Computed values

compound	system	functional	remark	electric-field-induced polarisation under 1 MV/cm in the more polarisable sense of the b axis [μC/cm2]	energy-storage density W at E = 1 MV/cm (E ∥ b, softer polarity) [J/cm³]
Na/Nb co-doped BaTiO$_{3}$ perovskite (2 Na replacing Ba and 2 Nb replacing Ti per 8 f.u.)	single SQS supercell, relaxed to zero stress, Cm symmetry, pseudocubic lattice with a ≤ b ≤ c, monodomain at 0 K, strain clamped	r²SCAN+rVV10 with PBEsol's Born charges and ε∞	this method missed its lab check; seems to include a switch that may be irreversible; the cell is polar, so this may be a frozen ferroelectric's response; its force constants are noisier than usual	29.60	4.20